First-principles data

compound, space group, case, method, remark, result
ruthenium cobalt nickel silicide (RuCo2Ni2Si10), No. 107, external pressure of 12 GPa, GGA-PBEsol, -, density of states within about 0.4 eV of the Fermi level 0.260 states/eV per atom
Al4Te2SeS, No. 156, -1.5% equibiaxial strain in (0001), r2SCAN+D4, -, volume 26.8 Å³/atom
Cu-Ga-Al compound Cu2Ga3Al3, No. 115, -, GGA-PBE, -, density of states within about 0.2 eV of the Fermi level 0.350 states/eV per atom
ZrSi2C3, No. 186, -, SevenNet-0 (machine-learned potential), -, bulk modulus 195 GPa
magnesium tin zinc oxide (MgSnZnO3), No. 156, -, r²SCAN, -, formation energy -1.79 eV/atom
magnesium cadmium telluride (MgCdTe2), No. 115, -, r2SCAN+D3(BJ), -, energy relative to the R3m structure 0.64 meV/atom
rock-salt YAs, -, uniaxially strained by -0.75% along [001], CHGNet 0.3.0 (machine-learned potential), without LO-TO splitting, highest zone-center phonon 119 cm-1
sodium gold bromide (NaAuBr3), No. 12, +2.25% shear deformation between [001] and [010], optB88-vdW, -, computed smallest direct gap 0.356 eV